Computed values

We ran DFT-r2SCAN on the (110) surface of Pb2SSe (P4/mmm) (6.0 Å film) (remark: doubtful: it includes the strain energy of another functional's geometry) and found that its specific surface energy is 0.17 J/m2.

When the (100) orthorhombic Ga2NAs surface (Pmn2_1) (slab thickness = 5.4 Å) is calculated with PBEsol+D3(BJ) (remark: doubtful: it includes the strain energy of another functional's geometry), the specific surface energy is 1.19 J/m2.